formula; space group; case; functional; remark; result
beta-silicon nitride; No. 176; Al-Si pair (Al_Si–Si_N), N site with 3 Si ligands, mean bond length 1.73 Å, net spin moment 1 μB when the charge is +3 and 0 μB when it is +2, metastable geometry at charge +3; r2SCAN meta-GGA; "it has rearranged away from the named sites; one charge is never the lowest (negative U); one charge would lose its carrier to a band; such barriers missed their lab check, and real ones can be far lower"; classical hole capture barrier at charge +2 from the configuration coordinate diagram 0.50 eV
BH3* → BH2* + H* on acac-precovered Mo(321) (1.8 acac/nm²); -; 1.67 nm² cell, acac: acetylacetonate; rev-vdW-DF2; "this method missed its lab check on clean surfaces' barriers; the layer has a lower arrangement that the search missed; any barrier to entering the layer is left out"; saddle-point energy with respect to the gaseous reactant -2.98 eV
a-In-Zn-O (cation ratio In:Zn = 2:1); -; "O atom (bonded to 4 In; 3.92 Å from the defect) at an O vacancy holding one H (charge -1; as H on metal; the missing O was bonded to 2 In and 1 Zn; nearest metals In at 1.4 Å, In at 2.0 Å, Zn at 3.1 Å, Zn at 3.2 Å and In at 3.7 Å)"; r2SCAN meta-GGA; "such values missed their lab check; a learned potential made the glass; metals trap two of the electrons, and in HSE06 such forms are almost never as stable as charge +1; includes a lasting rearrangement of the glass"; "electric quadrupole coupling constant C_Q of the O-17 nucleus 1.38 MHz; EFG asymmetry parameter η 0.84"
gas-phase dissociative electron attachment e⁻ + PH2(hmds) → PH(hmds)⁻ + H; -; hmds: bis(trimethylsilyl)amido; B2GP-PLYP-D3(BJ)//ωB97X-D3(BJ); not checked against measurements; reaction threshold energy from thermochemistry at 0 K 2.01 eV
palladium silicide (Pd2Si); No. 189; Ag diffusing by the vacancy mechanism, substitutional on the Pd site, paired with a Pd vacancy, chemical potentials limited by the elemental phases or spontaneous vacancy formation, competing compounds neglected; PBEsol on r2SCAN geometries; "the same calculation in r2SCAN missed its lab check; diffusion in real samples may be far faster"; "Pd-rich activation energy for diffusion via equilibrium vacancies 3.15 eV; Si-rich activation energy for diffusion via equilibrium vacancies 2.00 eV"
Ti2AlC; No. 194; Au atom occupying a Ti lattice site (Au_Ti); optB86b-vdW on r2SCAN geometries; not checked against measurements; defect formation energy of dissolved Au, chemical potentials fixed by bulk Au and bulk Ti 3.04 eV
hydroxylated bixbyite In2O3(111), with 3.4 bridging OH per nm²; -; reaction O-H* + SnI4 → O-SnI3* + HI (first ligand exchange), 1.78 nm² cell; RPBE//r2SCAN+rVV10; not checked against measurements; "E_ads of the unreacted molecule (negative = bound) 0.37 eV; reaction energy with both reactants and products at infinite separation 1.24 eV; E(separated products, best site found) − E(separated reactants) 0.86 eV; E(adsorbed products) − E(separated reactants), before desorption 1.47 eV; desorption energy E_des (gaseous product) -0.23 eV"
hafnon (hafnium silicate); -; Si-vacancy pair (Si_Hf–V_Hf), q = 0, S = 1, approximate C1 symmetry; PBEsol on HSE06 geometries; -; "summed spin population Σρ(Hf) -0.02 electrons; summed spin population Σρ(O) 2.04 electrons; summed spin population Σρ(Si) -0.02 electrons"
Sn occupying a Ni site at the coincidence-site-lattice Σ9 (221)[1-10] symmetric tilt boundary in CsCl-type NiAl; -; solute swapped for a Ni atom 1.3 Å from the plane of the boundary, one per 0.74 nm² of boundary area; r2SCAN meta-GGA; not checked against measurements; segregation energy from substitutional solution in the NiAl bulk (negative when the solute is bound) -1.95 eV
the reaction cyclo[C(O)CCHCHCHCH]* → cyclo[C(O)CCCHCHCH]* + H* on Ir(100); -; -; optB88-vdW//rev-vdW-DF2; not checked against measurements; reaction energy relative to isolated adsorbed species, without coadsorbate interactions -0.10 eV
ZnF2(110) with one added ZnF2 unit; -; ligand transfer F* + TiCl4 → Cl* + TiFCl3, which hands Cl to the added Zn atom (originally bonded to 5 F), A = 1.65 nm² per surface cell; r2SCAN+rVV10; "not checked against measurements; the product has a lower form"; "energy of the separated products relative to the separated reactants -0.18 eV; desorption energy of the product molecule 1.08 eV"
gas-phase proton-transfer reaction Rh(CH2CHCH2)(CO)2 + CH3CH2OH → Rh(CH3CH2O)(CO)2 + CH3CHCH2; -; -; PW6B95-D3(BJ)//ωB97X-D3(BJ); the same calculation in ωB97M-V missed its lab check on transition metals' reaction enthalpies; enthalpy of reaction at 298 K 78.0 kJ mol⁻¹